With rev-vdW-DF2, we obtain for Nb in place of one Ti atom 1.0 Å below the Si-terminated C54-TiSi2(111) surface (axes a < b < c) (remark: the clean surface is partly reconstructed) a distance between Nb and the closest Ti atom of 3.15 Å.